Calculated properties

| crystal | space group | case | theory | remark | result |
|---|---|---|---|---|---|
| HfZrO4 | Pc | Mg on Hf's site next to Sc on Hf's site, an ordered alloy | DFT-HSE06 | the host may rearrange around Mg_Hf–Sc_Hf(0) | net magnetic moment of the defect with charge 0 1 Bohr magnetons |
| barium gallate (010) | Cmc2<sub>1</sub>, No. 36 | O termination above 2 Ga, from the bulk band edges | DFT-r2SCAN | - | valence band maximum below the vacuum level 7.24 eV |
| hexagonal diamond Si | P63/mmc | In on Si's site, in the growth that favours it most | r2SCAN with HSE06 band edges | - | formation energy ΔE<sub>f</sub> with the Fermi level at the center of the bandgap 1.11 eV |
| Ca3In2P4 | Pnnm | (110) surface, ending in P over In, Ca and P | DFT-r2SCAN | - | position of filled surface states above the valence band edge 0.10 eV; average surface stress (f<sub>xx</sub> + f<sub>yy</sub>)/2 (positive in tension) 0.1 N/m |
| beta-sodium tetrahydridoborate | P4<sub>2</sub>/nmc, No. 137 | interstitial Cu atom (Cu<sub>i</sub>), growth conditions giving the lowest defect formation energy | r2SCAN with HSE06 band edges | further charges may be stable | formation energy ΔE<sub>f</sub> with the Fermi level at the center of the bandgap 1.70 eV |
| YScO2Se | P21/m | O vacancy, site 2e at 0.97 0.25 0.1, in the growth that favours it most | r2SCAN with HSE06 band edges | further charges may be stable | defect formation energy ΔH<sub>D</sub>,q (q = +2, E<sub>F</sub> = E<sub>V</sub>) -3.14 eV; defect formation energy ΔH<sub>D</sub>,q (q = +1, E<sub>F</sub> = E<sub>V</sub>) -1.27 eV; defect formation energy ΔH<sub>D</sub>,q (q = 0, E<sub>F</sub> = E<sub>V</sub>) 0.95 eV |
| C15 TaCo2 | Fd-3m | (110) surface, ending in half a plane of Co over TaCo | DFT-r2SCAN | - | work function Φ 4.34 eV |
| YNb<sub>x</sub>Ta<sub>1−x</sub>O<sub>4</sub> (x = 0.9) | C2/c, No. 15 | randomly mixed alloy | DFT-r2SCAN | - | mean first-shell distance R for Nb–O pairs 1.89 angstrom; mean first-shell distance R for Ta–O pairs 1.89 angstrom |